Calculated properties

formula  space group  case  method  result
TaMo7 intermetallic  P4/mmm, no. 123  -  DFT (PBEsol)  density of states within about 0.2 eV of the Fermi energy 0.527 states/eV per atom; isotropic shear modulus μ (Hill approximation) 122.7 GPa; E_Hill 319.8 GPa; elastic stiffness coefficient c11 428.4 GPa; elastic stiffness coefficient c12 216.8 GPa; elastic stiffness coefficient c13 170.0 GPa
LuLaC2  R-3m  on the lattice of LuLaO2  DFT (r2SCAN)  density of states within about 0.2 eV of the Fermi energy 1.241 states/eV per atom; ħω_p (directional average) 4.878 eV; intraband plasma energy for polarisation parallel to the basal plane 4.751 eV; c-axis unscreened plasma energy 5.124 eV; directionally averaged resistivity–mean free path product 7.500 10⁻¹⁶ Ω m²; ρλ perpendicular to the c-axis 8.094 10⁻¹⁶ Ω m²